4H-silicon carbide (P6_3mc), interstitial Cl (Cl_i) diffusion, singly negative / hybrid DFT (HSE06) / migration barrier in the (0 0 1) plane: 1.27 eV
tetragonal strontium titanate, interstitial B (B_i) diffusion, triply positive / RPA+ on HSE06's orbitals (remark: this method missed its lab check) / three-dimensional diffusion barrier: 1.91 eV
ordered ferroelectric HZO (Pc), interstitial Mg (Mg_i) diffusion, doubly positive / hybrid DFT (HSE06) / E_m along [1 0 0]: 2.45 eV
orthorhombic yttrium fluoride (Pnma), interstitial Ag (Ag_i) diffusion, singly positive / DFT (r2SCAN) / E_m along [0 1 0]: 0.60 eV / upper-bound migration barrier for 3D percolation: 1.16 eV
silicon, interstitial Pt (Pt_i) diffusion, net charge 0 / hybrid DFT (HSE06) / three-dimensional diffusion barrier: 0.28 eV
Li8TaNb7O24 (R3), interstitial Li (Li_i) diffusion, ion charge: 1, path: the easiest / HSE06 on a learned potential's paths / diffusion barrier: 0.76 eV
NaCd4P3 (R-3m), Na vacancy diffusion, ion charge: 1, path: the easiest / HSE06 on a learned potential's paths / diffusion barrier: 0.71 eV
hexagonal boron nitride, interstitial O (O_i) diffusion, net charge 0 / hybrid DFT (HSE06) (remark: this method missed its lab check) / migration barrier in the (0 0 1) plane: 0.87 eV
rutile titanium dioxide, interstitial Ni (Ni_i) diffusion, doubly positive, unpaired electrons: 2 / CCSD(T) embedded in RPA+ (remark: By the program's test, r2SCAN's top is a crossing of two electronic states, and not a smooth saddle; this method missed its lab check) / E_m along [0 0 1]: 0.90 eV
BAs, P migration by the interstitial mechanism, zinc-blende, charge -1 / RPA+ on HSE06's orbitals (remark: HSE06's own value at that k-point differs by 0.33 eV from that with the cell's usual sampling, so the defect's levels disperse or its state differs; this method missed its lab check) / three-dimensional diffusion barrier: 1.65 eV
θ-alumina, diffusion of the Sc_Al-V_Al complex, triply negative / RPA+ on r²SCAN's orbitals (remark: this method missed its lab check) / E_m along [0 1 0]: 2.55 eV
gallium nitride, interstitial Cu (Cu_i) diffusion, singly positive / hybrid DFT (HSE06) / migration barrier in the (0 0 1) plane: 0.75 eV
ZrO2, Cl migration by the vacancy mechanism, monoclinic, on O's site, paired with a vacancy of O, charge +3 / DFT (r2SCAN) (remark: this method missed its lab check) / migration barrier in the (1 0 0) plane: 1.86 eV
α-quartz germanium dioxide, diffusion of the S_O-V_O complex, net charge 0 / RPA+ on r²SCAN's orbitals (remark: The program warned of excitonic_instability at the lowest form or on the highest hop, so an electronic state may not be the lowest; At the highest saddle the closed shell isn't the lowest electronic state; this method missed its lab check) / E_m along [0 0 1]: 3.46 eV
bixbyite scandium oxide (Ia-3), interstitial Fe (Fe_i) diffusion, triply positive, unpaired electrons: 5 / DFT (r2SCAN) / three-dimensional migration energy: 1.48 eV
zircon-type ZrSiO4, interstitial H (H_i) diffusion, singly negative / RPA+ on r²SCAN's orbitals (remark: this method missed its lab check) / three-dimensional diffusion barrier: 0.30 eV